DFT results

Q: What does r2SCAN give for LaAs2P in Pm, monoclinic (300 K) (remark: metallic, and in good metals electrons carry most of the heat; the lattice part leaves out scattering by electrons, so may be too high)?
A: The κL along a is 4.7 W/mK, the κL along b is 7.5 W/mK and the lattice part of the thermal conductivity along c is 5.0 W/mK.

Q: What does r²SCAN+U give for VTiO4 in Pmn2_1, orthorhombic (600 K)?
A: The κL along a is 6.7 W/mK, the κL along b is 7.0 W/mK and the lattice part of the thermal conductivity along c is 3.8 W/mK.